Relaxed structures from a DFT study of the aqueous cleavage of the Si-N bond of Si(CH3)(OH)2-NHSiH3 (a cluster model of SiCN) by H2PO4⁻; 3 further explicit waters

They can include metastable forms and fragments. Learned potentials proposed many of the starting structures.

The reactants' complex (1 C, 17 H, 1 N, 9 O, 1 P and 2 Si atoms, charge -1, singlet), relaxed in B3LYP-D4 in a continuum of water:
31
pbc="F F F"
C -2.4 2.012 -0.193
Si -0.65 1.491 0.07
O 0.023 1.274 -1.434
O -0.627 0.06 0.902
N 0.291 2.591 1.002
Si 1.138 2.293 2.481
O 0.025 -3.574 0.336
P 1.388 -2.875 -0.141
O 1.265 -2.746 -1.732
O 1.459 -1.48 0.459
O 2.509 -3.813 0.159
O 2.573 0.445 -1.075
O -2.095 -1.984 -0.116
O -0.764 -1.212 -2.489
H -2.924 1.307 -0.858
H -2.939 2.052 0.767
H -2.442 3.014 -0.65
H -0.797 -3.029 0.19
H 0.171 -0.536 0.77
H 0.412 3.528 0.615
H 2.168 1.23 2.343
H 0.225 1.873 3.576
H 1.81 3.555 2.879
H 0.524 -2.139 -2.043
H 0.996 1.066 -1.409
H 2.27 -0.291 -0.48
H 3.065 1.051 -0.501
H -2.975 -2.178 0.24
H -1.764 -1.183 0.36
H -1.413 -1.505 -1.815
H -0.524 -0.299 -2.209

The products' complex (1 C, 17 H, 1 N, 9 O, 1 P and 2 Si atoms, charge -1, singlet), relaxed in B3LYP-D4 in a continuum of water:
31
pbc="F F F"
C 0.532 2.984 -1.279
Si 0.768 1.813 0.119
O 1.256 2.649 1.452
O 1.893 0.69 -0.304
N -0.8 -2.203 -1.335
Si 0.256 -1.42 -2.585
O -1.12 0.467 2.869
P -1.32 -0.04 1.451
O -0.671 1.062 0.439
O -0.539 -1.342 1.183
O -2.777 -0.141 1.031
O -3.412 -1.186 -1.314
O 2.055 -1.23 1.627
O 1.447 0.849 3.505
H 1.479 3.49 -1.527
H -0.212 3.754 -1.022
H 0.182 2.45 -2.175
H 1.413 2.098 2.263
H 2.078 -0.041 0.336
H -1.812 -1.946 -1.474
H -0.1 -2.052 -3.871
H -0.083 0.012 -2.569
H 1.653 -1.7 -2.21
H -0.605 -1.878 -0.325
H -0.738 -3.229 -1.343
H -3.531 -0.461 -1.946
H -3.201 -0.744 -0.437
H 2.497 -2.084 1.523
H 1.072 -1.396 1.505
H 1.868 0.099 3.04
H 0.472 0.676 3.372

An intermediate (1 C, 17 H, 1 N, 9 O, 1 P and 2 Si atoms, charge -1, singlet), relaxed in B3LYP-D4 in a continuum of water:
31
pbc="F F F"
C 2.321 -0.02 0.519
Si 0.878 0.071 -0.667
O 0.049 -1.336 -0.997
O 0.72 1.383 -1.685
N 2.184 -0.617 -2.192
Si 1.579 -0.399 -3.858
O -1.383 2.654 -0.568
P -1.56 1.621 0.518
O -2.819 0.786 0.476
O -0.296 0.668 0.549
O -1.496 2.405 1.915
O -2.043 0.753 3.952
O -2.297 -1.813 0.43
O -0.637 -1.183 2.632
H 2.846 -0.984 0.437
H 2.007 0.117 1.563
H 3.051 0.771 0.276
H -0.78 -1.493 -0.49
H 0.002 2.003 -1.408
H 2.382 -1.601 -1.984
H 0.114 -0.564 -3.893
H 1.992 0.938 -4.329
H 2.2 -1.434 -4.722
H 3.079 -0.129 -2.076
H -0.353 -0.514 1.97
H -1.717 1.835 2.708
H -1.589 0.984 4.777
H -2.594 -0.858 0.434
H -3.005 -2.316 0.001
H -1.287 -1.701 2.119
H -1.548 -0.027 3.591
